DFT results

With the RPA on a reaction (on r2SCAN's orbitals), we obtain for tetragonal YCu$_4$Al$_8$ (No. 139) (reaction: uptake_F2) an energy given off on taking up F2 by the RPA of 10.46 eV per molecule.